- L11 CuPt: PBE average volume per atom 14.0 Å^3/atom
- cubic potassium iodide (KI) (Fm-3m), -1% uniaxial strain parallel to [110]: PBEsol calculated bandgap energy 3.84 eV [measured: unstrained KI (rocksalt, Fm-3m): band gap 6.0 eV]
- Hg2SSe (P3m1), +3% biaxial strain in the (0001) plane: PBE calculated bandgap energy 0.00 eV
- trigonal TiMo2ReS8 (titanium molybdenum rhenium sulfide) (P3m1), +3% (0001) biaxial strain, out-of-plane dimension fixed: PBE+D3(BJ) net magnetization 0.01 μ_B/atom
- HfZrO4 (P21): MACE-MPA-0 (machine-learned potential) heat of formation -3.61 eV per atom
- tetragonal Ta-Nb-W-Ru compound TaNb2WRu2 (P4mm), under biaxial strain of -0.75% in the (110) plane: r²SCAN average volume per atom 16.0 Å^3/atom
- ordered GaSe0.5S0.5, free-standing 2D crystal: PBEsol minimum optical phonon frequency ω_min at the Γ point (imaginary modes negative) 60.43 1/cm
- zinc-blende aluminum arsenide (F-43m): GW (G0W0@LDA) calculated direct band gap 2.585 eV [measured: smallest direct gap 3.14 eV (zincblende, 300 K, transmission)]
- diamond-cubic germanium: optB86b-vdW Poisson's ratio (Voigt–Reuss–Hill average) 0.221, Vickers hardness (empirical model) 6.291 GPa, v_L (polycrystal) 4.806 km s⁻¹, aggregate shear-wave velocity V_S 2.876 km s⁻¹, θ_D from elastic constants 328.7 K [measured: Poisson's ratio 0.278 (diamond cubic, 125 to 375 K), microindentation hardness 800 kgf/mm² (single crystal), longitudinal speed of sound 5.41 km/s, transverse speed of sound 3.207 km/s (cubic, 0 K), Debye temperature 374 K (diamond, 300 K)]
- rhombohedral Mg3Pb5S7Se (R3m): r²SCAN average volume per atom 23.5 Å^3/atom
- monoclinic magnesium diselenite (MgSe2O5) (C2/c): SevenNet-l3i5 (machine-learned potential) (remark: without LO-TO splitting) ω_max(Γ) 832 1/cm
- monoclinic ScGaAl2N4 (scandium gallium aluminum nitride) (Cm), under 2.5 GPa: PBEsol CBM effective mass 0.29 mₑ
- hexagonal C2SiTi (P63mc): PBE (remark: doubtful) reciprocal of the direction-averaged inverse hole effective mass 1.586 mₑ
- monoclinic H2Na2OTe (Pm), -3% uniaxial strain parallel to [010]: PBEsol lattice parameter along the a axis 4.599 Å, b lattice parameter 4.542 Å, c lattice constant 4.994 Å, volumetric mass density 3.050 g/cm^3, mean distance to the closest neighbouring atom 1.659 Å, minimum distance from Na to its nearest neighbors 2.295 Å
- tetragonal PbTi2ZrO6 (lead titanium zirconium oxide) (P4/mmm): PBE+rVV10L net magnetization 0.14 μ_B/atom
- cubic Mg-Ti-Ag-Tl compound MgTiAgTl (F-43m): PBE heat of formation 0.06 eV per atom